Simulation summary

1. PtFe3 (Pm-3n), transition: Curie: PBE force theorem Weiss constant θ from force-theorem J_ij 1753 K, energy width of the spin-wave dispersion within the force-theorem approach 503 meV, coefficient D of the long-wavelength magnon dispersion ħω ≈ Dq² from the force theorem 524 meV Å²